Computed values

When HfCl4 adsorbed on a full inhibitor layer of butyltrihydroxysilane (bound by Si(nBu)(OH)3 + NH2* → SiC4H11O3* + NH3; 3.4 per nm²) on amorphous Si3N4 with 4.3 NH2 and 4.3 NH per nm² (1.16 nm² cell) is calculated with transition-state theory on optB88-vdW//r2SCAN+rVV10 (remark: not checked against measurements; it binds more strongly between the inhibitors; one patch of a glass that a learned potential made; rates may be too high at low temperature; the slab has a lower form; with estimated vibrations), the Arrhenius Ea for molecular desorption at 250 °C is 1.03 eV, the log10 of the molecular desorption rate constant in s⁻¹ at 150 °C is 6.5, the log10 of the molecular desorption rate constant in s⁻¹ at 250 °C is 8.9 and the log10 of the molecular desorption rate constant in s⁻¹ at 350 °C is 10.5.
We ran transition-state theory on r2SCAN+rVV10 on H2O adsorbed on a full inhibitor layer of hexafluoroacetylacetone (enol) (bound by Hhfac → C5HO2F6* + ½ H2; 2.0 per nm²) on bare W(110) (1.48 nm² cell) (remark: this method missed its lab check on layers' densities and losses) and found that its Arrhenius Ea for molecular desorption at 250 °C is 1.02 eV, its log10 of the pre-exponential for desorption of the adsorbed molecule without reaction, in s⁻¹, at 250 °C is 16.2, its log10 of the molecular desorption rate constant in s⁻¹ at 150 °C is 4.0, its log10 of the molecular desorption rate constant in s⁻¹ at 250 °C is 6.4, its log10 of the molecular desorption rate constant in s⁻¹ at 350 °C is 7.9 and its log10 of the molecular desorption rate constant in s⁻¹ at 450 °C is 9.0.
We ran transition-state theory on r2SCAN+rVV10 on MoO2Cl2 adsorbed on a full inhibitor layer of acetylacetone (enol) (bound by Hacac → C5H7O2* + ½ H2; 2.7 per nm²) on pristine Cu(111) (surface cell area 1.48 nm²) (remark: not checked against measurements; the adsorbed precursor is ionized, so this holds only at about one per cell; with estimated vibrations) and found that its Arrhenius Ea for molecular desorption at 400 °C is 0.59 eV, its log10 of the pre-exponential for desorption of the adsorbed molecule without reaction, in s⁻¹, at 400 °C is 16.4, its log10 of the molecular desorption rate constant in s⁻¹ at 250 °C is 10.8, its log10 of the molecular desorption rate constant in s⁻¹ at 400 °C is 12.0 and its log10 of the molecular desorption rate constant in s⁻¹ at 550 °C is 12.8.
We ran transition-state theory on HSE06-D3(BJ)//r2SCAN+rVV10 on bis(ethylcyclopentadienyl)ruthenium adsorbed on a full inhibitor layer of trimethoxy(phenyl)silane (bound by SiPh(OMe)3 + H* → SiC8H11O2* + CH4O; 2.1 per nm²) on OH-terminated amorphous SiO2 (4.1 OH nm⁻²) (surface cell area 1.45 nm²) (remark: not checked against measurements; one patch of a glass that a learned potential made; the slab has a lower form; with estimated vibrations) and found that its Arrhenius Ea for molecular desorption at 250 °C is 0.65 eV, its log10 of the molecular desorption rate constant in s⁻¹ at 150 °C is 10.4, its log10 of the molecular desorption rate constant in s⁻¹ at 250 °C is 12.0 and its log10 of the molecular desorption rate constant in s⁻¹ at 350 °C is 12.9.
We ran transition-state theory on optB88-vdW//r2SCAN+rVV10 on ethanol adsorbed on OH-terminated amorphous HfO2 (6.7 OH nm⁻²) (surface cell area 1.19 nm²) (remark: not checked against measurements; one patch of a glass that a learned potential made) and found that its Arrhenius Ea for molecular desorption at 250 °C is 1.09 eV, its log10 of the molecular desorption rate constant in s⁻¹ at 150 °C is 4.5, its log10 of the molecular desorption rate constant in s⁻¹ at 250 °C is 7.0, its log10 of the molecular desorption rate constant in s⁻¹ at 350 °C is 8.7 and its log10 of the molecular desorption rate constant in s⁻¹ at 450 °C is 9.9.
We ran transition-state theory on r2SCAN+rVV10 on (2,4-dimethylpentadienyl)(ethylcyclopentadienyl)ruthenium adsorbed on a full inhibitor layer of pyridine (bound by pyridine → pyridine*; 2.5 per nm²), less one molecule per cell, on bare Ru(0001) (1.57 nm² cell) (remark: not checked against measurements; with estimated vibrations) and found that its Arrhenius Ea for molecular desorption at 250 °C is 1.42 eV, its log10 of the pre-exponential for desorption of the adsorbed molecule without reaction, in s⁻¹, at 250 °C is 18.0, its log10 of the molecular desorption rate constant in s⁻¹ at 150 °C is 1.0, its log10 of the molecular desorption rate constant in s⁻¹ at 250 °C is 4.3 and its log10 of the molecular desorption rate constant in s⁻¹ at 350 °C is 6.5.
When (cyclopentadienyl)trimethoxohafnium adsorbed on bare TiN(100) (1.16 nm² cell) is calculated with transition-state theory on r2SCAN+rVV10 (remark: not checked against measurements; crowded by its periodic images), the Arrhenius Ea for molecular desorption at 250 °C is 3.32 eV, the log10 of the pre-exponential for desorption of the adsorbed molecule without reaction, in s⁻¹, at 250 °C is 22.9, the log10 of the molecular desorption rate constant in s⁻¹ at 150 °C is -16.7, the log10 of the molecular desorption rate constant in s⁻¹ at 250 °C is -9.1, the log10 of the molecular desorption rate constant in s⁻¹ at 350 °C is -4.0 and the log10 of the molecular desorption rate constant in s⁻¹ at 450 °C is -0.3.
We ran transition-state theory on optB88-vdW//r2SCAN+rVV10 on MoCl5 adsorbed on a full inhibitor layer of HCOOH (bound by HCOOH + OH* → CHO2* + H2O; 4.5 per nm²) on OH-terminated amorphous Al2O3 (7.2 OH nm⁻²) (surface cell area 1.11 nm²) (remark: not checked against measurements; one patch of a glass that a learned potential made; the slab has a lower form; with estimated vibrations) and found that its Arrhenius Ea for molecular desorption at 400 °C is 1.43 eV, its log10 of the molecular desorption rate constant in s⁻¹ at 250 °C is 4.7, its log10 of the molecular desorption rate constant in s⁻¹ at 400 °C is 7.8 and its log10 of the molecular desorption rate constant in s⁻¹ at 550 °C is 9.7.
We ran transition-state theory on r2SCAN+rVV10 on tricarbonyl(trimethylenemethane)ruthenium adsorbed on a full inhibitor layer of butanethiol (bound by BuSH + OH* → C4H9S* + H2O; 3.1 per nm²), less one molecule per cell, on OH-terminated amorphous Ta2O5 (4.7 OH nm⁻²) (surface cell area 1.27 nm²) (remark: not checked against measurements; one patch of a glass that a learned potential made; the slab has a lower form; with estimated vibrations) and found that its Arrhenius Ea for molecular desorption at 250 °C is 0.86 eV, its log10 of the pre-exponential for desorption of the adsorbed molecule without reaction, in s⁻¹, at 250 °C is 17.6, its log10 of the molecular desorption rate constant in s⁻¹ at 150 °C is 7.2, its log10 of the molecular desorption rate constant in s⁻¹ at 250 °C is 9.2 and its log10 of the molecular desorption rate constant in s⁻¹ at 350 °C is 10.6.
We ran transition-state theory on optB88-vdW//r2SCAN+rVV10 on MoO2Cl2 adsorbed on a full inhibitor layer of isopropanol (bound by iPrOH → C3H7O* + ½ H2; 3.9 per nm²) on pristine Mo(110) (surface cell area 1.54 nm²) (remark: not checked against measurements; with estimated vibrations) and found that its Arrhenius Ea for molecular desorption at 400 °C is 0.95 eV, its log10 of the molecular desorption rate constant in s⁻¹ at 250 °C is 9.0, its log10 of the molecular desorption rate constant in s⁻¹ at 400 °C is 11.1 and its log10 of the molecular desorption rate constant in s⁻¹ at 550 °C is 12.4.